Computed values

Ir2Bi2O7 pyrochlore by r2SCAN → particle elongation (Gibbs–Wulff construction) 1, particle flatness (Wulff model) 1, weighted surface energy of the Wulff shape 1.186 J m-2, formation energy of a 5 nm nanoparticle -0.994 eV atom⁻¹, Wadell sphericity of the Wulff polyhedron 0.96